Computed values

We ran r2SCAN on trigonal Pu2SmO6 [P-3m1, #164] and found that its sizes of spin moments without 4f moments (with spin-orbit coupling, Pu) is 3.06 μB and its net spin moment without 4f moments (with spin-orbit coupling) is 6.72 μB per formula unit.